We ran HSE06@PBE on YLiS2 in No. 166 (on the lattice of LiYSe2) and found that its calculated E_g^dir is 4.256 eV.